Calculated properties

When the point defect V<sub>O</sub><sup>0</sup> (next to 2 Al, 1 Ga and 1 In) in Al<sub>2</sub>GaInO<sub>6</sub> (Cm, no. 8) (relative to the pure elements, supercell of 30 atoms) is calculated with PBE, the E<sub>form</sub> is 4.19 eV.
We ran r²SCAN+rVV10 on the point defect V<sub>Mo</sub><sup>0</sup> (site 1 of 3) in Mo<sub>3</sub>WSe<sub>2</sub>Te<sub>6</sub> (P3m1, no. 156) (relative to the pure elements, supercell of 36 atoms) and found that its E<sub>form</sub> is 3.95 eV.
When the point defect V<sub>Ta</sub><sup>0</sup> in Ta<sub>2</sub>ZrC<sub>3</sub> (P-3m1, no. 164) (relative to the pure elements, supercell of 24 atoms) is calculated with PBE (remark: doubtful: it includes the strain energy of another functional's geometry), the E<sub>form</sub> is 5.75 eV.
We ran PBE on the point defect Ti<sub>Mo</sub><sup>0</sup> in MoTiN<sub>2</sub> (P6<sub>3</sub>/mmc, no. 194) (relative to the pure elements, supercell of 32 atoms) (remark: doubtful: it includes the strain energy of another functional's geometry) and found that its E<sub>form</sub> is -1.84 eV.
When the point defect Si<sub>Co</sub><sup>0</sup> in NiCo<sub>3</sub>Si<sub>8</sub> (Pm-3m, no. 221) (relative to the pure elements, supercell of 24 atoms) is calculated with PBE (remark: doubtful: it includes the strain energy of another functional's geometry), the E<sub>form</sub> is 3.46 eV.
When the point defect V<sub>P</sub><sup>0</sup> (site 2 of 2) in Al<sub>6</sub>P<sub>5</sub>N (P31m, no. 157) (relative to the pure elements, supercell of 36 atoms) is calculated with r²SCAN (remark: doubtful), the E<sub>form</sub> is 4.48 eV.
We ran PET-OMAD-S (machine-learned potential) on the point defect Ru<sub>Ti</sub><sup>0</sup> in Ru<sub>2</sub>NbTi (P4/mmm, no. 123) (relative to the pure elements, supercell of 32 atoms) and found that its E<sub>form</sub> is 2.60 eV.
We ran PBE on the point defect V<sub>Co</sub><sup>0</sup> in cubic Laves phase Co<sub>2</sub>Sc (24-atom supercell, Co-rich conditions) and found that its E<sub>form</sub> is 1.95 eV.